r²SCAN+rVV10 predicts that the (101) In₂BiO₃F₃ surface in Pnma has a surface energy σ of 0.78 J/m^2.

DFT-r2SCAN predicts that the (210) surface of YNi4As2 in P42/mnm (no spin) has a surface energy σ of 1.54 J/m^2.

DFT-r2SCAN gives the (001) VNb₂S₄ surface in P2₁/m a surface energy σ of 0.71 J/m^2.

DFT-r2SCAN predicts that the (011̄2) Sr₂BaAs₂ surface in P3̄m1 has a surface energy σ of 0.52 J/m^2.